First-principles data

According to r2SCAN+D3(BJ), a two-dimensional crystal of orthorhombic tantalum iridium telluride (TaIrTe4) (Pmn2_1) (2-layer slab) has an E_vac − EF of 4.52 eV.